the O2 interstitial in melt-quenched amorphous InGaZnO4 (quench rate: 3 K/ps) (at the edge of a void, where it stays an S = 1 O2 molecule at net charge 0, neither O attached to a metal atom) was studied in DFT-r2SCAN (remark: a learned potential made the glass; not checked against measurements, and a related check on crystals missed; one site in one model), where its transition level below conduction band (0/-2) equals 0.13 eV, its transition level below conduction band (0/-1) equals 0.34 eV and its transition level below conduction band (-1/-2) equals -0.08 eV.